Computed values

When Cr on Ge's site in diamond-cubic Ge (Fd-3m) (at the measured lattice, charge 0, spin 1, about Td symmetry, nucleus: Ge with 3 Ge at 2.45 Å and 1 Cr at 2.48 Å, 2.48 Å from the atom with the most spin, mean of 4 alike) is calculated with DD-PBE0 on HSE06 geometries (remark: may be spin-contaminated; the isotropic part lacks core polarization), the ⁷³Ge isotropic HF parameter a is 28.1 MHz and the b(⁷³Ge) (hyperfine tensor with A∥ = a + 2b) is 3.42 MHz.
When a pair made of an Y substitutional on Ge and an Al substitutional on Ge in α-quartz GeO2 (No. 152) (charge -1, spin 1/2, about C1 symmetry, nucleus: Ge with 4 O at 1.71 to 1.75 Å, 3.58 Å from the atom with the most spin) is calculated with r2SCAN on HSE06 geometries (remark: the isotropic part lacks core polarization), the ⁷³Ge isotropic HF parameter a is 2.99 MHz and the b(⁷³Ge) (hyperfine tensor with A∥ = a + 2b) is 0.04 MHz.
When a Se substitutional on Si in zinc-blende Si0.5Ge0.5 (an ordered alloy, charge +1, spin 1/2, about Td symmetry, nucleus: Ge with 3 Si at 2.38 to 2.39 Å and 1 Se at 2.60 Å, with the most spin, mean of 4 alike) is calculated with DD-PBE0 on HSE06 geometries (remark: the isotropic part lacks core polarization), the ⁷³Ge isotropic HF parameter a is -11.7 MHz and the b(⁷³Ge) (hyperfine tensor with A∥ = a + 2b) is -5.97 MHz.